amorphous Ga-Zn mixed oxide with a molar Ga-to-Zn ratio of 1:2, O atom (bonded to 2 Ga and 1 Zn at 1.84 to 1.97 Å), undefected host, quenched structure no. 6 | HSE06 on r2SCAN geometries (remark: such values missed their lab check; a learned potential made the glass) | ¹⁷O quadrupolar coupling constant C_Q 5.87 MHz